{"compound": "PtSi", "space_group": "Pnma, #62", "system": "free-standing wire, 0.95 nm across and running along [001],, 28 atoms/cell, cell formula Pt14Si14", "method": "r2SCAN", "remark": "partly reconstructed from the ideal cut", "mean bond-length relaxation (d_relaxed − d_ideal)/d_ideal from the ideal cut [%]": -0.9, "maximum internuclear distance across the wire [Å]": 8.8}
{"compound": "IrSi", "space_group": "Pnma, #62", "system": "free-standing wire, 0.81 nm across and running along [100],, 20 atoms/cell, cell formula Ir10Si10", "method": "r2SCAN", "remark": "partly reconstructed from the ideal cut", "mean bond-length relaxation (d_relaxed − d_ideal)/d_ideal from the ideal cut [%]": 0.0, "maximum internuclear distance across the wire [Å]": 7.0}